* Mg3MoN4 (#63): DFT (r2SCAN) crystallographic density D_x 3.50 g/cm3, cohesive energy (E_coh) 4.70 eV/atom
* HfFe (#221): DFT (r2SCAN) crystallographic density D_x 12.66 g/cm3, signed distance to the hull of all other phases (positive above) 61 meV/atom, cohesive energy (E_coh) 5.64 eV/atom, N(E_F) 0.34 per eV per atom
* Cs2NbSeBr5 (#107): r2SCAN+rVV10 crystallographic density D_x 4.59 g/cm3, signed distance to the hull of all other phases (positive above) -1 meV/atom, cohesive energy (E_coh) 3.56 eV/atom
* LiH (Fm-3m): DFT (r2SCAN) crystallographic density D_x 0.82 g/cm3, cohesive energy (E_coh) 2.42 eV/atom; vs lab value: density = 0.78 g/cm³ (cubic, 298 K), cohesive energy = 112.5 kcal/mol, or 2.439 eV per atom (298 K)
* HfTiNb2Ru4 (#123): DFT-PBE crystallographic density D_x 10.64 g/cm3, signed distance to the hull of all other phases (positive above) 21 meV/atom, cohesive energy (E_coh) 7.04 eV/atom, N(E_F) 0.98 per eV per atom
* Zr2NbI6 (#2): r2SCAN+D4 crystallographic density D_x 5.56 g/cm3, signed distance to the hull of all other phases (positive above) 146 meV/atom
* Co2FeBO6 (Pnma): r2SCAN+U crystallographic density D_x 5.10 g/cm3, signed distance to the hull of all other phases (positive above) 99 meV/atom
* Ti2VWC4 (#139): DFT (r2SCAN) crystallographic density D_x 7.99 g/cm3, cohesive energy (E_coh) 7.19 eV/atom, N(E_F) 0.41 per eV per atom
* CeCu3Os4O12 (#204): r2SCAN+U crystallographic density D_x 9.95 g/cm3, signed distance to the hull of all other phases (positive above) 97 meV/atom, N(E_F) 0.32 per eV per atom
* Sr2Fe2O5 (#46): r2SCAN+U crystallographic density D_x 4.98 g/cm3, signed distance to the hull of all other phases (positive above) -22 meV/atom
* RbMg(O2)3 (#148): DFT (r2SCAN) crystallographic density D_x 3.05 g/cm3, signed distance to the hull of all other phases (positive above) 138 meV/atom, cohesive energy (E_coh) 3.41 eV/atom
* V2MoFe2Be18 (#227): DFT (r2SCAN) crystallographic density D_x 3.60 g/cm3, signed distance to the hull of all other phases (positive above) 183 meV/atom, cohesive energy (E_coh) 4.05 eV/atom, N(E_F) 0.31 per eV per atom